DFT results

We ran LAK on r2SCAN geometries on a Zn atom (bonded to 4 O; 3.84 Å from the defect) at interstitial H (charge -1; as a hydroxyl; nearest metals Ga at 2.6 Å, In at 2.9 Å, In at 3.0 Å, Ga at 3.8 Å and Zn at 3.8 Å) in underdense amorphous InGaZnO4 of density 4.75 g/cm³ (remark: such values missed their lab check; a learned potential made the glass; metals trap two of the electrons, and in HSE06 such forms are almost never as stable as charge +1; the sign means little, as η is near 1) and found that its ⁶⁷Zn NMR quadrupolar coupling parameter C_Q is -19.3 MHz.
We ran LAK on r2SCAN geometries on a Zn atom (neighbours O at 2.05, 2.06, 2.09 and 2.12 Å; H at 1.64 Å; nearest metal Ga at 2.81 Å; 1.64 Å from the defect) at interstitial H (charge -1; as H on metal; nearest metals Zn at 1.6 Å, Zn at 1.8 Å, Ga at 2.8 Å, Ga at 2.9 Å and Ga at 3.1 Å) in amorphous Ga-Zn oxide (Ga:Zn = 1:2) (remark: such values missed their lab check; a learned potential made the glass; usually not the lowest form at this charge; the sign means little, as η is near 1) and found that its ⁶⁷Zn NMR quadrupolar coupling parameter C_Q is -22.8 MHz and its electric field gradient asymmetry parameter is 0.90.
When a Zn atom (bonded to 4 O at 1.90 to 2.10 Å) in amorphous multicomponent oxide with In, Ga and Zn cations in a mole ratio of 1:1:2 (sample 1, generated by quenching, no defect introduced) is calculated with LAK on r2SCAN geometries (remark: such values missed their lab check; a learned potential made the glass), the ⁶⁷Zn NMR quadrupolar coupling parameter C_Q is 22.3 MHz.
We ran r2SCAN on a Zn atom (bonded to 4 O; 3.45 Å from the defect) at an O vacancy holding one H (charge +1; as H on metal; the missing O was bonded to 2 In and 2 Zn; nearest metals In at 2.1 Å, Zn at 2.2 Å, In at 2.5 Å, Zn at 2.7 Å and Zn at 2.7 Å) in amorphous In-Zn oxide (In:Zn = 1:3) (remark: such values missed their lab check; a learned potential made the glass) and found that its ⁶⁷Zn NMR quadrupolar coupling parameter C_Q is -4.4 MHz and its electric field gradient asymmetry parameter is 0.70.
We ran LAK on r2SCAN geometries on a Zn atom (bonded to 4 O; 3.41 Å from the defect) at an O vacancy holding two H (charge 0; as two H on metals; the missing O was bonded to 2 In and 2 Zn; nearest metals Zn at 1.9 Å, In at 2.1 Å, In at 2.2 Å, Zn at 3.0 Å and Zn at 3.3 Å) in In-Zn-O in the amorphous phase (In:Zn at. ratio 1:2) (remark: such values missed their lab check; a learned potential made the glass) and found that its ⁶⁷Zn NMR quadrupolar coupling parameter C_Q is 27.7 MHz.
We ran HSE06 on r2SCAN geometries on a Zn atom (bonded to 4 O; 3.81 Å from the defect) at interstitial H (charge -1; as H on metal; nearest metals Zn at 1.6 Å, In at 2.1 Å, Ga at 2.7 Å, Zn at 2.8 Å and In at 3.2 Å) in amorphous multicomponent oxide with In, Ga and Zn cations in a mole ratio of 2:1:1 (remark: such values missed their lab check; a learned potential made the glass; usually not the lowest form at this charge) and found that its ⁶⁷Zn NMR quadrupolar coupling parameter C_Q is -40.8 MHz.
We ran HSE06 on r2SCAN geometries on a Zn atom (bonded to 3 O and 1 H; to 4 O without the defect; 1.75 Å from the defect) at interstitial H (charge -1; as H on metal; nearest metals Zn at 1.7 Å, Zn at 1.8 Å, Zn at 2.2 Å, Zn at 2.7 Å and Zn at 2.9 Å) in amorphous In-Ga-Zn oxide (In:Ga:Zn = 1:1:4) (remark: such values missed their lab check; a learned potential made the glass; usually not the lowest form at this charge) and found that its ⁶⁷Zn NMR quadrupolar coupling parameter C_Q is 12.2 MHz.
When a Zn atom (bonded to 4 O at 1.91 to 2.14 Å) in amorphous multicomponent oxide with In, Ga and Zn cations in a mole ratio of 1:2:1 (sample 4, generated by quenching, no defect introduced) is calculated with HSE06 on r2SCAN geometries (remark: such values missed their lab check; a learned potential made the glass; the sign means little, as η is near 1), the ⁶⁷Zn NMR quadrupolar coupling parameter C_Q is -24.3 MHz.
We ran LAK on r2SCAN geometries on a Zn atom (bonded to 5 O; 2.94 Å from the defect) at interstitial H (charge -1; as H on metal; nearest metals Ga at 1.8 Å, In at 1.8 Å, Zn at 2.9 Å, In at 3.0 Å and In at 3.3 Å) in amorphous multicomponent oxide with In, Ga and Zn cations in a mole ratio of 3:1:2 (remark: such values missed their lab check; a learned potential made the glass; usually not the lowest form at this charge; the sign means little, as η is near 1) and found that its ⁶⁷Zn NMR quadrupolar coupling parameter C_Q is 19.6 MHz.
When a Zn atom (bonded to 3 O; to 4 O without the defect; 1.80 Å from the defect) at an O vacancy (charge 0; the missing O was bonded to 2 Ga and 1 Zn; nearest metals Ga at 1.6 Å, Ga at 1.7 Å, Zn at 1.8 Å, Ga at 3.7 Å and Zn at 3.9 Å) in amorphous In-Ga-Zn oxide (In:Ga:Zn = 1:3:2) is calculated with HSE06 on r2SCAN geometries (remark: such values missed their lab check; a learned potential made the glass), the ⁶⁷Zn NMR quadrupolar coupling parameter C_Q is 9.5 MHz.
We ran HSE06 on r2SCAN geometries on a Zn atom (bonded to 4 O; 3.67 Å from the defect) at an O vacancy (charge +2; the missing O was bonded to 4 In; nearest metals In at 2.3 Å, In at 2.3 Å, In at 2.3 Å, In at 2.5 Å and In at 3.3 Å) in In-Zn-O in the amorphous phase (In:Zn at. ratio 1:1) (remark: such values missed their lab check; a learned potential made the glass; the structure isn't a minimum in HSE06; includes a lasting rearrangement of the glass; the sign means little, as η is near 1) and found that its ⁶⁷Zn NMR quadrupolar coupling parameter C_Q is 12.4 MHz.
When a Zn atom (bonded to 4 O; 3.45 Å from the defect) at an O vacancy holding one H (charge -1; as H on metal; the missing O was bonded to 2 In, 1 Ga and 1 Zn; nearest metals In at 2.0 Å, Zn at 2.0 Å, Ga at 2.5 Å, In at 2.6 Å and Zn at 3.1 Å) in amorphous multicomponent oxide with In, Ga and Zn cations in a mole ratio of 1:3:6 is calculated with LAK on r2SCAN geometries (remark: such values missed their lab check; a learned potential made the glass; the structure isn't a minimum in HSE06; metals trap two of the electrons, and in HSE06 such forms are almost never as stable as charge +1; includes a lasting rearrangement of the glass), the ⁶⁷Zn NMR quadrupolar coupling parameter C_Q is 52.8 MHz.
We ran LAK on r2SCAN geometries on a Zn atom (bonded to 4 O; 3.49 Å from the defect) at an O vacancy holding one H (charge +1; as H on metal; the missing O was bonded to 3 In; nearest metals In at 2.1 Å, In at 2.3 Å, In at 2.6 Å, In at 2.9 Å and In at 3.3 Å) in amorphous multicomponent oxide with In, Ga and Zn cations in a mole ratio of 5:1:6 (remark: such values missed their lab check; a learned potential made the glass) and found that its ⁶⁷Zn NMR quadrupolar coupling parameter C_Q is -12.4 MHz.